InGa6As7 [R3m, No. 160], neutral Ga-site vacancy (site 4 of 6), supercell of 42 atoms
functional: PBEsol
remark: doubtful: it relaxed to a cell whose proportions differ from the given one's by over 8%
total magnetic moment per cell: 0.835 Bohr magnetons
largest local spin magnetic moment μ_spin: 0.103 Bohr magnetons

NiV2O6 [Amm2], Ti substituting for V (7-fold site), 1 in 8
functional: PBEsol
remark: doubtful: the moment doesn't fit the electron count, so bands are partly filled on this k-mesh
total magnetic moment per cell: 6.566 Bohr magnetons
largest local spin magnetic moment μ_spin: 1.458 Bohr magnetons

K3Ta2FeO9 [P-3m1, No. 164], neutral O-site vacancy (next to 1 Fe and 1 Ta), supercell of 30 atoms
functional: r2SCAN+rVV10
total magnetic moment per cell: 8 Bohr magnetons
largest local spin magnetic moment μ_spin: 3.104 Bohr magnetons

MnZnCr4S8 [I-4m2, No. 119], Cr-site Ti, site fraction 1/8
functional: PBEsol
total magnetic moment per cell: 10 Bohr magnetons
largest local spin magnetic moment μ_spin: 3.707 Bohr magnetons

Hf2ZrTi5N8 [R3m], Cr substituting for Ti (site 4 of 5), 6.67% Cr
functional: HSE06
total magnetic moment per cell: 2.799 Bohr magnetons
largest local spin magnetic moment μ_spin: 2.423 Bohr magnetons

wolframite-type MgWO4 [P2/c, No. 13], W-site Rh, site fraction 1/8
functional: PBEsol
total magnetic moment per cell: 3 Bohr magnetons
largest local spin magnetic moment μ_spin: 1.108 Bohr magnetons

Na2MoO4 [Fddd], V substituting for Mo, 1 in 4
functional: r2SCAN+rVV10
total magnetic moment per cell: 1 Bohr magnetons
largest local spin magnetic moment μ_spin: 0.239 Bohr magnetons

NiSe2, Se-site Br in a sheet, dopant: Br, 2.08%
functional: PBEsol
remark: doubtful: the k-mesh, or the interpolation on it, may be too coarse
total magnetic moment per cell: 0.914 Bohr magnetons
largest local spin magnetic moment μ_spin: 0.074 Bohr magnetons

Mg2CdTeO6 [R3, No. 146], neutral Mg-site vacancy (site 2 of 2), supercell of 40 atoms
functional: PBEsol
total magnetic moment per cell: 2 Bohr magnetons
largest local spin magnetic moment μ_spin: 0.163 Bohr magnetons

YCd2SbO6 [R3, No. 146], Sb-site Mo, site fraction 1/4
functional: r²SCAN
total magnetic moment per cell: 0.972 Bohr magnetons
largest local spin magnetic moment μ_spin: 0.601 Bohr magnetons

BaCrSeO6 [C2, No. 5], neutral Ba self-interstitial, supercell of 27 atoms
functional: PBEsol
total magnetic moment per cell: 7.999 Bohr magnetons
largest local spin magnetic moment μ_spin: 2.402 Bohr magnetons

stannite-type Cu2ZnGeS4, Ge-site Nb, site fraction 1/5
functional: PBEsol+SOC
total magnetic moment per cell: 0.979 Bohr magnetons
largest local spin magnetic moment μ_spin: 0.610 Bohr magnetons
maximum on-site orbital magnetic moment (absolute value): 0.003 Bohr magnetons

cubic SnO2 [Pa-3, No. 205], Sn-site Mo, dopant: Mo, 12.5%
functional: BEEF-vdW
remark: doubtful: the moment doesn't fit the electron count, so bands are partly filled on this k-mesh
total magnetic moment per cell: 1.72 Bohr magnetons
largest local spin magnetic moment μ_spin: 1.390 Bohr magnetons

WMoS3Se [P-3m1], Br substituting for S (site 2 of 3), 1 in 18
functional: B3LYP
remark: doubtful
total magnetic moment per cell: 0.500 Bohr magnetons
largest local spin magnetic moment μ_spin: 0.087 Bohr magnetons

Ga6AlSb7 [Cm, No. 8], neutral Sb-on-Ga antisite defect (site 4 of 6), supercell of 42 atoms
functional: LDA
remark: doubtful
total magnetic moment per cell: 0.378 Bohr magnetons
largest local spin magnetic moment μ_spin: 0.085 Bohr magnetons

ordered inverse spinel Mg2TiO4, Ti-site Bi, site fraction 1/4
functional: r²SCAN
remark: doubtful: the moment doesn't fit the electron count, so bands are partly filled on this k-mesh
total magnetic moment per cell: 0.798 Bohr magnetons
largest local spin magnetic moment μ_spin: 0.144 Bohr magnetons